First-principles data

- orthorhombic potassium sodium iron oxide K2NaFeO3(001) surface [Cmme], outermost layer a half layer of Na, subsurface K: r2SCAN+U position of filled surface states above the valence band edge 0.15 eV, surface LUMO depth below the bulk conduction band minimum 1.61 eV, mean of the two principal surface stresses (tension positive) 0.2 N/m
- monazite-type YPO4(001) surface, outermost layer O, subsurface 2 O: r2SCAN position of filled surface states above the valence band edge 0.45 eV, surface LUMO depth below the bulk conduction band minimum 0.22 eV, mean of the two principal surface stresses (tension positive) 2.8 N/m
- Ba7Sn(BO3)6 [R-3], (11-20) surface, ending in half a plane of Ba2O2 over Ba: r2SCAN position of filled surface states above the valence band edge 0.17 eV, mean of the two principal surface stresses (tension positive) 0.7 N/m
- AgBiCu2F8 [I422], (112) surface, ending in F over F, F, F and AgBiCu2: r2SCAN position of filled surface states above the valence band edge 0.13 eV, surface LUMO depth below the bulk conduction band minimum 0.36 eV, mean of the two principal surface stresses (tension positive) 1.3 N/m
- orthorhombic ZnGaON(010) surface [Pmc21], outermost layer O, subsurface Ga: r2SCAN position of filled surface states above the valence band edge 0.16 eV, mean of the two principal surface stresses (tension positive) -1.6 N/m
- orthorhombic La4O4Se2S(100) surface [Amm2], outermost layer a half layer of LaO, subsurface Se: r2SCAN position of filled surface states above the valence band edge 0.37 eV, surface LUMO depth below the bulk conduction band minimum 0.16 eV, mean of the two principal surface stresses (tension positive) 0.2 N/m
- gallogermanate bromide sodalite (Na4Ga3Ge3O12Br), (110) surface, outermost layer a half layer of Na2O2Br, subsurface GaGe: r2SCAN position of filled surface states above the valence band edge 0.72 eV, mean of the two principal surface stresses (tension positive) -0.1 N/m
- orthorhombic strontium tungsten oxide Sr2WO5(101) surface [Pnma], outermost layer 2 O, subsurface Sr: r2SCAN position of filled surface states above the valence band edge 0.19 eV, mean of the two principal surface stresses (tension positive) 0.3 N/m